* tetragonal Au2Ga2Y (space group No. 129), (100) facet, 6.4 Å thick: HSE06 calculated band gap 0.00 eV
* rhombohedral Bi2O4Sr (space group No. 166), free-standing 2D crystal, 2 monolayers: r2SCAN+D3(BJ) hole mass (harmonic mean over directions) 1.046 m_e
* Mg2FeGa3 (space group P63/mmc), (10-10) surface, 9.0 Å film: PBEsol work function 3.79 eV
* tetragonal CoPt8 (space group No. 139), (110) facet, 17.5 Å thick: PBEsol density of states within about 0.2 eV of the Fermi level 1.427 states/eV per atom, spin polarisation near the Fermi level -26.20 %, largest spin moment on one atom 2.133 μB
* infinite-layer CaCuO2, tin-on-copper substitution (Sn(Cu)), x_Sn = 8.33%: r2SCAN-L density of states within about 0.4 eV of the Fermi level 0.148 states/eV per atom
* trigonal Pt2S10Sn3 (space group No. 164), neutral native tin interstitial (Sn(i)), relative to the pure elements, supercell of 45 atoms: r2SCAN+D3(BJ) (remark: doubtful: the cells may differ in a second way, such as a distortion that only some of them made, so their differences needn't come from the stated change) formation energy 1.33 eV
* tetragonal MoNb5 (space group No. 123), (110) facet, 9.2 Å thick: r²SCAN calculated band gap 0.00 eV
* orthorhombic Ca2HfO4 (space group No. 55), zirconium-on-hafnium substitution (Zr(Hf)), 1 in every 4 substituted: DD-PBE0 calculated widest gap near the Fermi level 6.382 eV, calculated gap between filled and empty levels 6.382 eV
* Sc3Co2Pd (space group P4/mmm), neutral Co-on-Pd antisite, 24-atom cell, from the pure elements: r2SCAN+rVV10 formation energy 1.47 eV
* monoclinic C8Si5W3 (space group No. 8), neutral vacant tungsten site (Va(W)) (site 2 of 3), supercell of 32 atoms: r²SCAN (remark: doubtful: the average over energy may be far from the value at the Fermi level itself, and can even change the other way) density of states within about 0.4 eV of the Fermi level 0.159 states/eV per atom
* trigonal AgCuMg3Y3Zn (space group No. 143): HSE06 density of states within about 0.4 eV of the Fermi level 0.683 states/eV per atom
* InSb-IV (space group No. 63), ruthenium-on-indium substitution (Ru(In)) (site 1 of 2), 1 in every 12 substituted: PET-OMAD-S (machine-learned potential) (remark: doubtful) substitution energy 1.01 eV
* tetragonal Ca2Co4Ge3P (space group No. 99): MACE-MPA-0 (machine-learned potential) elastic constant C44 65.29 GPa, Poisson's ratio (Hill average) 0.263
* orthorhombic In2MgRu (space group No. 63), osmium-on-ruthenium substitution (Os(Ru)), 1 in every 6 substituted: PBEsol substitution energy 0.79 eV
* hexagonal GaPtTi (space group No. 194): r2SCAN+rVV10 density of states within about 0.2 eV of the Fermi level 0.568 states/eV per atom
* orthorhombic Al3PtTaTi (space group No. 38): PBEsol calculated band gap 0.00 eV
* trigonal AgIn2Ni2 (space group No. 156), (11-20) facet, 6.4 Å thick: HSE06 work function 4.38 eV
* rocksalt OZn, yttrium-on-zinc substitution (Y(Zn)), x_Y = 12.5%: r²SCAN lattice constant a 4.398 Å, mean distance from the doped site to its 6 nearest neighbours 2.250 Å, change in volume per atom 9.487 %
* monoclinic Ca2Pd3Sb2 (space group No. 12), neutral antimony antisite on the calcium site (Sb(Ca)), supercell of 28 atoms: r2SCAN+SOC density of states within about 0.4 eV of the Fermi level 0.373 states/eV per atom
* tetragonal CaPt5Y4 (space group No. 123), (101) facet, 6.8 Å thick: r²SCAN surface energy 1.47 J/m2
* orthorhombic HfLa6Sc2 (space group No. 71): r²SCAN density of states within about 0.4 eV of the Fermi level 1.467 states/eV per atom, energy of mixing from La2Sc and La2Hf in the Immm structure 0.648 meV/atom
* FeCo2Ni (space group P4mm), (110) surface, 7.0 Å film: HSE06 calculated band gap 0.00 eV
* monoclinic MgO4SnZn2 (space group No. 8), neutral vacant zinc site (Va(Zn)) (site 2 of 2), relative to the pure elements, supercell of 32 atoms: PET-OMat-S+D3(BJ) (machine-learned potential) formation energy 1.04 eV
* cubic Ba2LuO6Sb (space group No. 225), neutral vacant antimony site (Va(Sb)), supercell of 40 atoms: HISS calculated widest gap near the Fermi level 2.549 eV, calculated gap between filled and empty levels 0.000 eV, net spin moment of the cell 5 μB, largest spin moment on one atom 0.755 μB
* monoclinic Al8Au2PdY4Zn (space group No. 8): BEEF-vdW (remark: doubtful: it includes the strain energy of another functional's geometry) energy of mixing from Y2PdAuAl4 and Y2ZnAuAl4 in the Amm2 structure -3.521 meV/atom
* tetragonal BaO (space group No. 136): G0W0+BSE refractive index at 589 nm with excitons 1.948; vs experiment: BaO (rock-salt, Fm-3m): refractive index = 1.98 (at 589 nm)
* cubic O2Zn: HSE06 formation energy -0.81 eV/atom; vs experiment: formation enthalpy = -300 kJ/mol
* gamma-Ni31Si12, neutral vacant nickel site (Va(Ni)) (site 2 of 8), supercell of 43 atoms: LAK density of states within about 0.4 eV of the Fermi level 0.653 states/eV per atom
* orthorhombic Al2Cu2Zn (space group No. 59), (100) facet, 8.1 Å thick: HSE06 work function 4.54 eV
* orthorhombic As2CaSrZn (space group No. 36), (100) facet, 8.5 Å thick: r²SCAN surface energy 0.99 J/m2
* trigonal Br4Sb4Se3Te (space group No. 156): HSE06+D3 density 5.174 g/cm³, mean distance to the nearest neighbour 2.790 Å, lattice constant a 8.146 Å, lattice constant c 6.542 Å, mean distance from Te to its 3 nearest neighbours 2.970 Å, mean distance from Se to its 3 nearest neighbours 2.767 Å
* orthorhombic ScTi3 (space group No. 59), neutral scandium antisite on the titanium site (Sc(Ti)) (site 1 of 2), supercell of 32 atoms: r2SCAN+D3(BJ)-ATM density of states within about 0.4 eV of the Fermi level 1.124 states/eV per atom